With DFT (PBEsol), we obtain for silicon-doped wurtzite Al₀.₆₇Sc₀.₃₃N (6.25% of the cation sites) with 2.08% compensating cation vacancies (no applied stress, one quasirandom Al₂₈Sc₁₆Si₃N₄₈ supercell, single-domain homogeneous reversal by way of the h-BN-type structure) (remark: the same calculation in r2SCAN+rVV10 missed its lab check; real films switch at far lower fields) an intrinsic coercive field from max. dE/dP along the path, forward switching of 10.7 MV/cm and a backward intrinsic coercive field (maximum-slope estimate from the switching path) of 13.2 MV/cm.
Calculations on tin-doped ZrO₂ in the polar Pca2_1 phase, Sn on 6.25% of cation sites (cell relaxed to zero stress, single Zr₃₀Sn₂O₆₄ SQS, all units switched together via the tetragonal structure) with DFT (LDA) (remark: the same calculation in r2SCAN+rVV10 missed its lab check; real films switch at far lower fields) yield an intrinsic coercive field from max. dE/dP along the path, forward switching of 10.2 MV/cm and a backward intrinsic coercive field (maximum-slope estimate from the switching path) of 10.6 MV/cm.
With DFT (PBEsol), we obtain for Fe-substituted polar orthorhombic ZrO₂ with Fe on 6.25% of cation sites and 1.56% of the O sites vacant to compensate it (stress-free boundary conditions, one quasirandom Zr₃₀Fe₂O₆₃ simulation cell, whole-cell polarization switching that swaps polar and spacer layers) (remark: the same calculation in r2SCAN+rVV10 missed its lab check; real films switch at far lower fields) an intrinsic coercive field from max. dE/dP along the path, forward switching of 6.2 MV/cm and a backward intrinsic coercive field (maximum-slope estimate from the switching path) of 6.5 MV/cm.
With DFT (LDA), we obtain for wurtzite-structure Al₀.₇₅Sc₀.₂₅N with 8.33% of its cation sites occupied by B ((0001) film, -3% biaxial strain, Al₃₂Sc₁₂B₄N₄₈ SQS cell, homogeneous polarization switching via the h-BN-like structure) (remark: the same calculation in r2SCAN+rVV10 missed its lab check; real films switch at far lower fields) an intrinsic coercive field from max. dE/dP along the path, forward switching of 31.3 MV/cm and a backward intrinsic coercive field (maximum-slope estimate from the switching path) of 32.6 MV/cm.
Calculations on wurtzite AlN with Mg on 16.7% of the cation sites and Ta on 8.33% of the cation sites ((0001) film at +1% biaxial strain, one quasi-random Al36Mg8Ta4N48 cell, uniform polarization reversal through the layered hexagonal structure) with DFT (r2SCAN) (remark: the same calculation in r2SCAN+rVV10 missed its lab check; real films switch at far lower fields) yield an intrinsic coercive field from max. dE/dP along the path, forward switching of 25.8 MV/cm and a backward intrinsic coercive field (maximum-slope estimate from the switching path) of 24.2 MV/cm.
Calculations on wurtzite-structure Al₀.₇₅Sc₀.₂₅N with 16.7% of its cation sites occupied by Ga ((0001) film, 0% biaxial strain, Al₂₈Sc₁₂Ga₈N₄₈ SQS cell, homogeneous polarization switching via the h-BN-like structure) with DFT (r2SCAN) (remark: the same calculation in r2SCAN+rVV10 missed its lab check; real films switch at far lower fields) yield an intrinsic coercive field from max. dE/dP along the path, forward switching of 28.7 MV/cm and a backward intrinsic coercive field (maximum-slope estimate from the switching path) of 28.5 MV/cm.
With DFT (LDA), we obtain for polar o-HfO₂ co-doped with cation-site Sc (3.12%) and anion-site F (1.56%) (zero stress, single Hf₃₁ScO₆₃F SQS, homogeneous polarization switching via Pbcm, O ions crossing the cation planes) (remark: the same calculation in r2SCAN+rVV10 missed its lab check; real films switch at far lower fields) an intrinsic coercive field from max. dE/dP along the path, forward switching of 18.0 MV/cm and a backward intrinsic coercive field (maximum-slope estimate from the switching path) of 18.0 MV/cm.
With DFT (r2SCAN), we obtain for tellurium-doped HfO₂ in the polar Pca2_1 phase, Te on 3.12% of cation sites (cell relaxed to zero stress, single Hf₃₁TeO₆₄ SQS, all units switched together via the tetragonal structure) (remark: the same calculation in r2SCAN+rVV10 missed its lab check; real films switch at far lower fields) an intrinsic coercive field from max. dE/dP along the path, forward switching of 22.4 MV/cm and a backward intrinsic coercive field (maximum-slope estimate from the switching path) of 22.5 MV/cm.